H_i in amorphous InGaZnO4, averaged over 8 sites with the hydroxyl O coordinated by 1 In and 1 Ga | HSE06 hybrid DFT (remark: a learned potential made the glass; not checked against measurements) | lowest single-hop oxygen-to-oxygen proton migration barrier, charge +1 0.61 eV
interstitial H in amorphous In-Nb-O with an In/Nb atomic ratio of 5/1, avg. over sites | HISS (remark: a learned potential made the glass; not checked against measurements; only 4 of 12 sites gave a value; in r2SCAN it would probably ionise first at some sites) | ΔE‡ of the lowest-barrier hop from H on metal to hydroxyl, defect charge -1 1.09 eV